PET-OMat-S (machine-learned potential) run on InRu3SiGe (space group I4/mmm) finished: shear modulus (Hill average) = 65.11 GPa, Young's modulus (Hill average) = 175.4 GPa, elastic constant C11 = 289.0 GPa, elastic constant C12 = 179.8 GPa, elastic constant C13 = 118.6 GPa, elastic constant C33 = 305.2 GPa
SevenNet-l3i5+D3(BJ) (machine-learned potential) run on ordered LiGaSe1.5S0.5 (space group C2) finished: shear modulus (Hill average) = 16.34 GPa, Young's modulus (Hill average) = 43.20 GPa, highest zone-centre vibration of the computed cell = 391.2 cm⁻¹, energy of mixing from LiGaS2 and LiGaSe2 in the I-42d structure = 1.900 meV/atom, Poisson's ratio (Hill average) = 0.322, longitudinal speed of sound in a polycrystal = 3.939 km/s
PET-OMat-S (machine-learned potential) run on MgZrSc2 (space group Pmm2) finished: shear modulus (Hill average) = 20.18 GPa, Young's modulus (Hill average) = 53.56 GPa, Poisson's ratio (Hill average) = 0.327, longitudinal speed of sound in a polycrystal = 4.667 km/s, transverse speed of sound in a polycrystal = 2.365 km/s, elastic Debye temperature = 275.0 K
MACE-MPA-0 (machine-learned potential) run on Hf4O (space group Pm-3m) finished: shear modulus (Hill average) = 54.48 GPa, Young's modulus (Hill average) = 144.9 GPa, elastic constant C11 = 182.3 GPa, elastic constant C12 = 121.5 GPa, elastic constant C44 = 80.45 GPa, Poisson's ratio (Hill average) = 0.330
SevenNet-0+D3(BJ) (machine-learned potential) run on Sr4BaN2S2 (space group C2/m) finished: shear modulus (Hill average) = 19.87 GPa, Young's modulus (Hill average) = 51.80 GPa, highest zone-centre vibration of the computed cell = 352.9 cm⁻¹, energy of mixing from Sr5N2S2 and Ba5N2S2 in the C2/m structure = 5.353 meV/atom, Poisson's ratio (Hill average) = 0.304, longitudinal speed of sound in a polycrystal = 4.119 km/s
PET-OMAD-S+D3(BJ) (machine-learned potential) run on TiSn2S3Se3 (space group P3m1) finished: shear modulus (Hill average) = 27.26 GPa, Young's modulus (Hill average) = 68.42 GPa, elastic constant C11 = 123.2 GPa, elastic constant C12 = 34.29 GPa, elastic constant C13 = 21.90 GPa, elastic constant C33 = 54.03 GPa
LDA run on CsIF6 (space group R-3) finished: shear modulus (Hill average) = 8.99 GPa, Young's modulus (Hill average) = 24.28 GPa, elastic constant C11 = 54.31 GPa, elastic constant C12 = 22.13 GPa, elastic constant C13 = 9.25 GPa
PET-OMAD-S (machine-learned potential) run on Ag3BiSe4 (space group I-42m) finished: shear modulus (Hill average) = 9.71 GPa, Young's modulus (Hill average) = 27.43 GPa, elastic constant C11 = 59.89 GPa, elastic constant C12 = 48.42 GPa, elastic constant C13 = 48.43 GPa, elastic constant C33 = 59.43 GPa
GGA-PBEsol run on LiAuAs2 (space group C2/m) finished: shear modulus (Hill average) = 19.64 GPa, Young's modulus (Hill average) = 49.33 GPa, Poisson's ratio (Hill average) = 0.256, longitudinal speed of sound in a polycrystal = 2.867 km/s, transverse speed of sound in a polycrystal = 1.643 km/s, elastic Debye temperature = 199.6 K
PET-OMAD-S (machine-learned potential) run on ZrTi2Pd (space group P4/mmm) finished: shear modulus (Hill average) = 44.95 GPa, Young's modulus (Hill average) = 119.1 GPa, elastic constant C11 = 156.9 GPa, elastic constant C12 = 110.5 GPa, elastic constant C13 = 84.58 GPa, elastic constant C33 = 152.0 GPa
PET-OMAD-S (machine-learned potential) run on Li4Cs2Br5Cl (space group I-42m) finished: shear modulus (Hill average) = 8.38 GPa, Young's modulus (Hill average) = 21.94 GPa, highest zone-centre vibration of the computed cell = 372.4 cm⁻¹, energy of mixing from CsLi2Br3 and CsLi2Cl3 in the P-4m2 structure = -4.263 meV/atom, Poisson's ratio (Hill average) = 0.310, longitudinal speed of sound in a polycrystal = 2.911 km/s
GGA-PBEsol run on double perovskite TaAlSr2O6 (space group Fm-3m), under 2.5 GPa pressure finished: shear modulus (Hill average) = 119.7 GPa, Young's modulus (Hill average) = 298.0 GPa, elastic constant C11 = 344.0 GPa, elastic constant C12 = 119.9 GPa, elastic constant C44 = 125.1 GPa
PET-OMat-S (machine-learned potential) run on ordered Zr3Ga0.5Al0.5 (space group P-6m2) finished: shear modulus (Hill average) = 46.25 GPa, Young's modulus (Hill average) = 119.7 GPa, elastic constant C11 = 151.1 GPa, elastic constant C12 = 75.64 GPa, elastic constant C13 = 64.22 GPa, elastic constant C33 = 162.8 GPa
SevenNet-0 (machine-learned potential) run on Ag2SrSe2 (space group P-3m1) finished: shear modulus (Hill average) = 14.54 GPa, Young's modulus (Hill average) = 39.47 GPa, elastic constant C11 = 68.32 GPa, elastic constant C12 = 33.61 GPa, elastic constant C13 = 35.61 GPa, elastic constant C33 = 68.13 GPa
GGA-PBEsol run on Al3BN2P2 (space group P-4m2) finished: shear modulus (Hill average) = 91.21 GPa, Young's modulus (Hill average) = 227.8 GPa, elastic constant C11 = 295.6 GPa, elastic constant C12 = 47.88 GPa, elastic constant C13 = 116.2 GPa
PET-OMat-S (machine-learned potential) run on Fe2Pt3Ni (space group C2/m) finished: shear modulus (Hill average) = 116.0 GPa, Young's modulus (Hill average) = 297.6 GPa, Poisson's ratio (Hill average) = 0.282, longitudinal speed of sound in a polycrystal = 4.900 km/s, transverse speed of sound in a polycrystal = 2.698 km/s, elastic Debye temperature = 379.6 K